Simulation summary

GeSi₂O₆ in C2, neutral antisite Ge on the Si sublattice, pure-element reservoirs, 36-atom supercell by WC (remark: doubtful: it includes the strain energy of another functional's geometry) -> defect formation enthalpy ΔHf 3.69 eV
Ru₂Pt in Immm, (001) surface plane, 8.2 Å thick film by DFT-PBEsol -> nearest-neighbor distance averaged over all atoms 2.590 Å, film thickness (nucleus to nucleus) 6.478 Å, smallest interatomic separation 2.582 Å
YNi₂Si₂ in I4/mmm, In-on-Si substitution, site fraction 1/10 by DFT-PBEsol -> density of states within about 0.4 eV of the Fermi energy 0.581 states/eV per atom
rock-salt cesium chloride in Fm3̄m, (001) surface plane, 6.9 Å thick film by DFT-PBEsol -> ionization energy 5.80 eV; vs measured: CsCl (Pm-3m): ionisation energy 7.71 eV (photoelectric threshold)